Calculated properties

At the DFT (LDA) level, Cu2 Mg1 Mn1 N1 [P4/mmm] (remark: not the ground state) shows a net magnetic moment μ of 0.45 μB per atom. At the DFT-PBEsol level, rock-salt UAs shows a net magnetic moment μ of 1.10 μB per atom. According to DFT-PBEsol, Co2 Cr1 N1 Ni1 [P4/mmm] has a net magnetic moment μ of 0.83 μB per atom. At the DFT-HSE06 level, F5 Mn1 Rb2 [P4/mmm] (on the lattice of Cs2MnF5) shows a net magnetic moment μ of 0.50 μB per atom. According to OFR2, Au3 V1 [Pm3̄m] (on the lattice of VRh3) has a net magnetic moment μ of 0.87 μB per atom. According to DFT-PBEsol, Mn2CoCd [F-43m] (remark: not the ground state) has a net magnetic moment μ of 1.78 μB per atom. According to DFT-PBEsol, Co4 Ge1 Mn2 Si1 [P4/mmm] (-2% biaxial strain in the (001) plane) has a net magnetic moment μ of 1.25 μB per atom. According to v2-sregTM, B4 Mn1 [Immm] (+2.4% biaxial strain in the (100) plane) has a net magnetic moment μ of 0.12 μB per atom. According to DFT-r2SCAN, Cr1 O3 Y1 [Pnma] (+1.6% uniaxial strain along [100]) (remark: not the ground state) has a net magnetic moment μ of 0.60 μB per atom. At the DFT-PBEsol level, Fe [Fm-3m] (spins tetrahedral) shows a net magnetic moment μ of 0.00 μB per atom. Experimentally, Fe (cubic) has a saturation moment per atom of 2.22 μB (low temperature). At the BEEF-vdW level, Co1 Cr1 O6 Y2 [R3̄] shows a net magnetic moment μ of 0.30 μB per atom. At the r²SCAN+SOC level, F6 K1 Rb2 Ru1 [Fm3̄m] shows a net magnetic moment μ of 0.10 μB per atom. At the DFT-PBEsol level, Ba1 Ir1 O6 Ta1 [P312] shows a net magnetic moment μ of 0.22 μB per atom. According to DFT-PBEsol, Ga1 Mn4 Si3 Sr2 [Amm2] has a net magnetic moment μ of 0.80 μB per atom. At the PBEsol+SOC level, EuNi5 [P6/mmm] shows a net magnetic moment μ of 0.78 μB per atom. According to HSE12s, B12 Pu1 [Fm3̄m] (+1% uniaxial strain along [001]) has a net magnetic moment μ of 0.35 μB per atom. At the DFT-PBEsol level, F6 Mo1 Na2 [P3̄1m] (+1.5% biaxial strain in the (10-10) plane) shows a net magnetic moment μ of 0.22 μB per atom. According to DFT-r2SCAN, Hf4 Mn1 [Ibam] (+0.5% biaxial strain in the (001) plane) has a net magnetic moment μ of 0.25 μB per atom. At the mBEEF level, HfVO4 [P-421m] shows a net magnetic moment μ of 0.17 μB per atom. At the DFT (LDA) level, Fe1 Ir6 Ti1 [P6̄m2] (remark: not the ground state) shows a net magnetic moment μ of 0.25 μB per atom. At the DFT (LDA) level, F6 Mg1 Mn1 [Fm3̄m] (spins parallel) shows a net magnetic moment μ of 0.38 μB per atom. According to WC, F6 Mo1 Nb1 [Fm3̄m] has a net magnetic moment μ of 0.12 μB per atom. At the DFT-HSE06 level, Co1 Mn1 Pd2 [I4/mmm] shows a net magnetic moment μ of 1.74 μB per atom. At the DFT-PBEsol level, Ag1 Gd1 Se2 [I4₁md] (at 1.5 GPa) shows a net magnetic moment μ of 1.75 μB per atom.